Simulation summary

[transition-state theory on HSE06-D3(BJ)//r2SCAN+rVV10] methylated amorphous SiO2 (a model of SiOCH), with 2.8 Si-CH3 and 1.4 OH per nm², carrying the product of O-H* + Mo(cht)(CO)3 → O-Mo(CO)3(cht·H)*, H2 adsorbed, lateral cell area 1.45 nm², under 10 Pa of gas (remark: not checked against measurements; one patch of a glass that a learned potential made; the precursor's own reaction is doubtful; the slab may have a lower form): log10 θ_mol,eq (fractional, non-reactive) at 250 °C = -7.7
[transition-state theory on rev-vdW-DF2//r2SCAN+rVV10] H-terminated Si0.5Ge0.5(100)-(2×1) (one H per dimer atom), RuO4 adsorbed, lateral cell area 1.22 nm², under 10 Pa of gas (remark: not checked against measurements; a lower, reacted state exists; one random arrangement of the alloy): log10 θ_mol,eq (fractional, non-reactive) at 250 °C = -7.9
[transition-state theory on r2SCAN+rVV10] TiN(100) (clean surface), bis(acetylacetonato)dicarbonylruthenium adsorbed on a full inhibitor layer of bis(dimethylamino)dimethylsilane (bound by SiMe2(NMe2)2 → SiC4H12N* + C2H6N*; 1.1 per nm²), less one molecule per cell,, lateral cell area 1.78 nm², under 10 Pa of gas (remark: not checked against measurements; with estimated vibrations): log10 θ_mol,eq (fractional, non-reactive) at 250 °C = 0.0
[transition-state theory on rev-vdW-DF2//r2SCAN+rVV10] a-MoO3 surface (4.1 OH nm⁻²) representing the native oxide of molybdenum, MoO2Cl2 adsorbed on a full inhibitor layer of ethanol (bound by EtOH + OH* → C2H5O* + H2O; 3.4 per nm²), less one molecule per cell,, lateral cell area 1.46 nm², under 10 Pa of gas (remark: not checked against measurements; one patch of a glass that a learned potential made; with estimated vibrations): log10 θ_mol,eq (fractional, non-reactive) at 400 °C = -9.0
[transition-state theory on HSE06-D3(BJ)//r2SCAN+rVV10] H/4H-SiC(0001) (one H on every first-layer Si), tricarbonyl(2,3-dimethylbutadiene)ruthenium adsorbed, lateral cell area 0.98 nm², under 10 Pa of gas (remark: not checked against measurements; on the hexagonally stacked one of this polytype's two terraces): log10 θ_mol,eq (fractional, non-reactive) at 250 °C = -8.9
[transition-state theory on rev-vdW-DF2//r2SCAN+rVV10] a-Ta2O5 with 4.7 OH nm⁻², bearing O-Ru(C5H5)(CO)2* from O-H* + CpRu(CO)2Et → O-Ru(C5H5)(CO)2* + C2H6, H2 adsorbed, lateral cell area 1.27 nm², under 10 Pa of gas (remark: not checked against measurements; one patch of a glass that a learned potential made; the slab has a lower form): log10 θ_mol,eq (fractional, non-reactive) at 250 °C = -8.0
[transition-state theory on HSE06-D3(BJ)//r2SCAN+rVV10] bare amorphous Al2O3, bis(cyclopentadienyl)ruthenium adsorbed, 1.11 nm² cell, gas at 10 Pa (remark: not checked against measurements; includes a rearrangement of the surface; one patch of a glass that a learned potential made): log10 θ_mol,eq (fractional, non-reactive) at 250 °C = -2.0
[transition-state theory on optB88-vdW//r2SCAN+rVV10] bare W(110), H2 adsorbed on a full inhibitor layer of HCOOH (bound by HCOOH → CHO2* + ½ H2; 7.4 per nm²), 1.48 nm² cell, gas at 10 Pa (remark: r2SCAN+rVV10 missed its lab check on layers' densities and losses): log10 θ_mol,eq (fractional, non-reactive) at 250 °C = -7.8
[transition-state theory on ωB97M-V//r2SCAN+rVV10] aminated monoclinic HfO2(001), with 3.8 bridging NH2 and 3.8 bridging OH per nm², HfCl4 adsorbed on a full inhibitor layer of butanethiol (bound by BuSH + NH2* → C4H9S* + NH3; 3.8 per nm²), less one molecule per cell,, 1.06 nm² cell, gas at 10 Pa (remark: not checked against measurements; the slab has a lower form; with estimated vibrations): log10 θ_mol,eq (fractional, non-reactive) at 250 °C = 0.0
[transition-state theory on optB88-vdW//r2SCAN+rVV10] Ge(100)-(2×1), with one H on each dimer atom, aniline adsorbed, 1.28 nm² cell, gas at 10 Pa (remark: not checked against measurements): log10 θ_mol,eq (fractional, non-reactive) at 250 °C = -8.1
[transition-state theory on rev-vdW-DF2//r2SCAN+rVV10] bare (111) face of rhodium, MoO2Cl2 adsorbed on a full inhibitor layer of butanethiol (bound by BuSH → C4H9S* + ½ H2; 7.0 per nm²), lateral cell area 0.99 nm², under 10 Pa of gas (remark: not checked against measurements; its electronic state is in doubt; r2SCAN+rVV10's magnetism here may be an artefact; with estimated vibrations): log10 θ_mol,eq (fractional, non-reactive) at 400 °C = -10.2
[transition-state theory on rev-vdW-DF2//r2SCAN+rVV10] NH2/NH-terminated amorphous Si3N4 (4.3 NH2/nm², 4.3 NH/nm²), tetrakis(dimethylamido)hafnium adsorbed on a full inhibitor layer of pinacolborane (bound by HBpin + H* → BC6H12O2* + H2; 1.7 per nm²), lateral cell area 1.16 nm², under 10 Pa of gas (remark: not checked against measurements; one patch of a glass that a learned potential made; the slab has a lower form; with estimated vibrations): log10 θ_mol,eq (fractional, non-reactive) at 250 °C = -8.9
[transition-state theory on HSE06-D3(BJ)//r2SCAN+rVV10] a-InGaZnO4 with a surface OH coverage of 6.9 per nm², tricarbonyl(trimethylenemethane)ruthenium adsorbed on a full inhibitor layer of aniline (bound by aniline + OH* → C6H6N* + H2O; 4.3 per nm²), lateral cell area 1.16 nm², under 10 Pa of gas (remark: not checked against measurements; one patch of a glass that a learned potential made; the slab has a lower form; with estimated vibrations): log10 θ_mol,eq (fractional, non-reactive) at 250 °C = -9.1
[transition-state theory on rev-vdW-DF2//r2SCAN+rVV10] bare (111) face of copper, bis(cyclopentadienyl)dimethylhafnium adsorbed on a full inhibitor layer of acetylacetone (enol) (bound by Hacac → C5H7O2* + ½ H2; 2.7 per nm²), lateral cell area 1.48 nm², under 10 Pa of gas (remark: not checked against measurements; with estimated vibrations): log10 θ_mol,eq (fractional, non-reactive) at 250 °C = -9.1
[transition-state theory on HSE06-D3(BJ)//r2SCAN+rVV10] AlN(0001), with NH2 on three in four of the top Al atoms and NH3 on the rest, carrying the product of Mo(cht)(CO)3 → Mo(cht)(CO)2* + CO, H2 adsorbed, lateral cell area 1.00 nm², under 10 Pa of gas (remark: not checked against measurements; the polar slab has an unscreened field): log10 θ_mol,eq (fractional, non-reactive) at 250 °C = -7.0
[transition-state theory on rev-vdW-DF2//r2SCAN+rVV10] bare (0001) face of ruthenium, tris(acetylacetonato)rhodium adsorbed, lateral cell area 1.57 nm², under 10 Pa of gas (remark: this method missed its lab check on desorption; crowded by its periodic images; the adsorbed molecule has a nearly broken bond): log10 θ_mol,eq (fractional, non-reactive) at 250 °C = 0.0
[transition-state theory on r2SCAN+rVV10] CoSi2(111) (bare, Si-Co-Si termination), MoO2Cl2 adsorbed on a full inhibitor layer of (dimethylamino)trimethylsilane (bound by SiMe3(NMe2) → SiC5H14N* + H*; 2.7 per nm²), less one molecule per cell,, lateral cell area 1.10 nm², under 10 Pa of gas (remark: not checked against measurements; with estimated vibrations): log10 θ_mol,eq (fractional, non-reactive) at 400 °C = 0.0
[transition-state theory on optB88-vdW//r2SCAN+rVV10] bare (111) face of iridium, tricarbonyl(trimethylenemethane)ruthenium adsorbed on a full inhibitor layer of (dimethylamino)trimethylsilane (bound by SiMe3(NMe2) → SiC5H14N* + ½ H2; 1.9 per nm²), less one molecule per cell,, lateral cell area 1.59 nm², under 10 Pa of gas (remark: not checked against measurements; with estimated vibrations): log10 θ_mol,eq (fractional, non-reactive) at 250 °C = -4.2
[transition-state theory on optB88-vdW//r2SCAN+rVV10] hydroxylated wz-ZnO(0001) slab with a bridging OH surface density of 5.6 nm⁻², bis(ethylcyclopentadienyl)ruthenium adsorbed on a full inhibitor layer of aniline (bound by aniline + OH* → C6H6N* + H2O; 4.9 per nm²), lateral cell area 1.44 nm², under 10 Pa of gas (remark: not checked against measurements; the polar slab has an unscreened field; with estimated vibrations): log10 θ_mol,eq (fractional, non-reactive) at 250 °C = -5.8
[transition-state theory on r2SCAN+rVV10] bare Co(0001), H2 adsorbed on a full inhibitor layer of acetylacetone (enol) (bound by Hacac → C5H7O2* + ½ H2; 2.7 per nm²), 1.47 nm² cell, gas at 10 Pa (remark: this method missed its lab check on layers' densities and losses): log10 θ_mol,eq (fractional, non-reactive) at 250 °C = -8.0
[transition-state theory on r2SCAN+rVV10] bare (110) face of molybdenum, dicarbonyl(methylcyclopentadienyl)(nitrosyl)molybdenum adsorbed on a full inhibitor layer of aniline (bound by aniline → C6H6N* + ½ H2; 2.6 per nm²), less one molecule per cell,, lateral cell area 1.54 nm², under 10 Pa of gas (remark: not checked against measurements; the adsorbed molecule has taken so much charge that it has all but reacted; with estimated vibrations): log10 θ_mol,eq (fractional, non-reactive) at 250 °C = 0.0
[transition-state theory on optB88-vdW//r2SCAN+rVV10] GaN(0001), with OH on three in four of the top Ga atoms and H2O on the rest, bis(ethylcyclopentadienyl)ruthenium adsorbed, 1.05 nm² cell, gas at 10 Pa (remark: not checked against measurements; the polar slab has an unscreened field; the slab has a lower form): log10 θ_mol,eq (fractional, non-reactive) at 250 °C = -5.0
[transition-state theory on r2SCAN+rVV10] disordered RuO2 layer on Ru(0001), with 3.8 OH per nm² (a model of ruthenium's native oxide), tetrakis(dimethylamido)hafnium adsorbed on a full inhibitor layer of bis(dimethylamino)dimethylsilane (bound by SiMe2(NMe2)2 + H* → SiC4H12N* + C2H7N; 1.9 per nm²), less one molecule per cell,, 1.57 nm² cell, gas at 10 Pa (remark: not checked against measurements; one patch of a glass that a learned potential made; with estimated vibrations): log10 θ_mol,eq (fractional, non-reactive) at 250 °C = -0.2
[transition-state theory on r2SCAN+rVV10] wurtzite-structure (B4) CoO(0001) with 5.7 bridging OH per nm², standing in for the native oxide of cobalt, H2 adsorbed on a full inhibitor layer of bis(dimethylamino)dimethylsilane (bound by SiMe2(NMe2)2 + H* → SiC4H12N* + C2H7N; 2.8 per nm²), lateral cell area 1.40 nm², under 10 Pa of gas (remark: this method missed its lab check on layers' densities and losses): log10 θ_mol,eq (fractional, non-reactive) at 250 °C = -6.8
[transition-state theory on rev-vdW-DF2//r2SCAN+rVV10] bare cubic-phase TaN(100) with a distortion, tetrakis(dimethylamido)hafnium adsorbed on a full inhibitor layer of aniline (bound by aniline → C6H6N* + ½ H2; 3.9 per nm²), less one molecule per cell,, lateral cell area 1.54 nm², under 10 Pa of gas (remark: not checked against measurements; its electronic state is in doubt; the ideal slab's distortion is peculiar to this cell; with estimated vibrations): log10 θ_mol,eq (fractional, non-reactive) at 250 °C = -8.1